DFT results

1. Cd3ZnSeTe3 (R3m), -1.5% biaxial strain in the (10-10) plane: HSE06 computed band gap E_g 1.3 eV
2. In₂TlRbCl₄ (P2/m): LDA Θ_D (elastic) 142.9 K